compound & symmetry & case & functional & remark & result \\
\hline
orthorhombic Hf1 O8 Ti2 Zr1 & Pmmm & - & r2SCAN+rVV10 & - & volume 12 Å³/atom \\
orthorhombic Nb1 Si4 Ta1 & Pmma & - & DFT (LDA) & - & ρ 7.332 g/cm^3; ⟨dNN⟩ 2.500 angstrom; a 3.541 angstrom; lattice constant b 3.513 angstrom; c 14.06 angstrom; average distance from the Nb site to its 10 nearest neighbors 2.685 angstrom \\
tetragonal HZO & P-4m2 & -1.5% biaxial strain in the (001) plane, other dimensions held & HSE06@PBE & - & calculated minimum direct band gap 6.457 eV \\
trigonal magnesium germanium nitride & P3m1 & +1.5% uniaxial strain along [0001] & DFT-r2SCAN & without LO-TO splitting & highest optical phonon frequency at Γ 826 1/cm \\
C15 YPt2 & - & - & DFT-PBEsol & - & density of states within about 0.2 eV of the Fermi energy 0.562 states/eV per atom; Voigt–Reuss–Hill shear modulus 87.66 GPa; Young's modulus (Voigt–Reuss–Hill average) 227.1 GPa; C11 272.5 GPa; C12 141.1 GPa; C44 106.3 GPa \\
rhombohedral Al1 As3 Ga6 P4 & R3m & - & GFN1-xTB (tight binding) & - & incompressibility 64 GPa \\
monoclinic Hg1 Mg2 S4 Zn1 & Cm & - & DFT-PBEsol & - & average distance from the S site to its 4 nearest neighbors 2.442 angstrom \\
β-tin(IV) nitride & P63/m & started as P63/m & DFT-PBE & - & volume 17 Å³/atom \\
β-Y2Si2O7 & C2/m & +2.25% shear strain between [010] and [100] & DFT-PBEsol & doubtful: it includes the strain energy of another functional's geometry & energy relative to the unstrained structure 1.068 meV/atom \\
trigonal Au2 Co1 In3 & P3m1 & - & PW91 & - & spin polarization near the Fermi level -31.92 %; maximum spin magnetic moment on a single atom 1.513 Bohr magnetons \\
cubic Bi1 Pd1 & Fm-3m & - & DFT-r2SCAN & - & density of states within about 0.2 eV of the Fermi energy 0.496 states/eV per atom; average vF 11.08 10⁵ m/s \\
tetragonal Fe1 Mn1 Ni6 & P4/mmm & -0.5% biaxial strain in the (001) plane & DFT-PBE & - & net magnetic moment μ 1.2 μB/atom \\
Cr2 P1 Te2 & - & ultrathin sheet & DFT (LDA) & not the ground state & density of states within about 0.2 eV of the Fermi energy 0.694 states/eV per atom; spin polarization near the Fermi level 44.72 %; maximum spin magnetic moment on a single atom 2.326 Bohr magnetons \\
cubic Pd1 Sn1 & Pm-3m & - & DFT-PBEsol & - & ΔHf -0.4 eV atom⁻¹ \\
tetragonal B5 C1 La1 & P4mm & - & DFT-PBE & - & volume 10 Å³/atom \\
MgSn2Zn3Se6 & P31m & - & DFT-PBE & doubtful: it includes the strain energy of another functional's geometry & ΔHf -0.5 eV atom⁻¹ \\